{"compound": "MnFe3", "space_group": "Fm-3m, no. 225", "method": "DFT-PBEsol", "a-axis lattice constant [Å]": 5.558, "density ρ [g/cm^3]": 8.605, "average distance from each atom to its closest neighbor [Å]": 2.407}
{"compound": "TiAl2", "space_group": "I41/amd", "system": "+3% biaxial strain in the (001) plane", "method": "DFT-r2SCAN", "a-axis lattice constant [Å]": 4.066, "unit-cell edge length c [Å]": 23.73, "density ρ [g/cm^3]": 3.449, "average distance from each atom to its closest neighbor [Å]": 2.743, "min. Ti–1NN distance [Å]": 2.747, "maximum first-shell Ti–neighbour separation r_max [Å]": 3.013, "expt.": "unstrained TiAl2 (I41/amd): density = 3.512 g/cm³ (X-ray density); unstrained TiAl2 (η, HfGa2 type, I41/amd): a = 3.971 Å"}
{"compound": "W3Mo3Pt2", "space_group": "P-4m2, no. 115", "system": "-1.2% (001) biaxial strain", "method": "DFT-r2SCAN", "a-axis lattice constant [Å]": 3.921, "unit-cell edge length c [Å]": 8.028, "density ρ [g/cm^3]": 16.54, "average distance from each atom to its closest neighbor [Å]": 2.773, "min. Mo–1NN distance [Å]": 2.773, "maximum first-shell Mo–neighbour separation r_max [Å]": 2.808}
{"compound": "ZrTi2Nb6", "space_group": "C2/m, no. 12", "method": "DFT-PBEsol", "a-axis lattice constant [Å]": 9.884, "lattice constant b [Å]": 4.614, "unit-cell edge length c [Å]": 7.188, "density ρ [g/cm^3]": 7.752, "average distance from each atom to its closest neighbor [Å]": 2.770, "β angle of the conventional unit cell [°]": 103.4}